DFT results

r2SCAN+D3(BJ)-ATM gives the tetragonal Y5SnS4(001) surface [I4/m] (11.2 Å thick film) a WF of 2.91 eV. DFT (r2SCAN) predicts that the tetragonal Ca4Ir(001) surface [I41/amd] (8.1 Å thick film) has an average nearest-neighbor distance of 2.753 Å, a film thickness (nucleus to nucleus) of 6.970 Å and a shortest nearest-neighbor distance of 2.636 Å. hybrid DFT (HSE06) predicts that the orthorhombic NbMoSi(001) surface [Pnma] (8.0 Å thick film) has a WF of 4.54 eV. TM predicts that YMn2Ga4 [I4/mmm] has a total magnetic moment per atom of 0.69 μ_B/atom. DFT-PBEsol gives tetragonal MgZr2Pt [P4mm] a near-Fermi-level density of states (DOS, window half-width ≈ 0.2 eV) of 0.510 states/eV per atom, an average band velocity magnitude at EF of 4.875 10⁵ m/s, a shear modulus (VRH average) of 48.40 GPa, an aggregate Young's modulus Y (VRH) of 124.8 GPa, an elastic modulus C11 of 165.0 GPa and an elastic modulus C12 of 79.64 GPa. SCAN+rVV10 gives a (100) film of ScTe4 (about 13 Å thick) a conduction band minimum below the vacuum level of 4.94 eV. r2SCAN+rVV10 gives monoclinic NbTi2Te5Se [Cm] a density ρ of 6.136 g/cm3, an average nearest-neighbor distance of 2.695 Å, a lattice constant a of 17.40 Å, a unit-cell edge length b of 3.691 Å, a cell length c of 8.149 Å and a ∠(a, c) of the conventional cell of 110.5 °. DFT-PBEsol predicts that orthorhombic Ba2Ag4Ga3Al [C222] has a lattice constant a of 6.447 Å, a unit-cell edge length b of 6.457 Å and a cell length c of 10.84 Å.